{"formula": "InGaZnO4 quenched into the amorphous state at 3 K ps⁻¹", "case": "In atom (with a share of the trapped electrons; neighbours O at 2.10, 2.16 and 2.29 Å; nearest metal Ga at 2.80 Å; 1.72 Å from the defect) at an O vacancy holding one H (charge -1; as H on metal; the missing O was bonded to 1 In, 1 Ga and 1 Zn; nearest metals In at 1.7 Å, Ga at 1.8 Å, Zn at 2.1 Å, Zn at 2.8 Å and Ga at 3.1 Å)", "xc": "r²SCAN", "remark": "a learned potential made the glass; metals trap two of the electrons, and in HSE06 such forms are almost never as stable as charge +1", "gain of s electrons in the atom's sphere (relative to the same atom without the defect)": 0.15}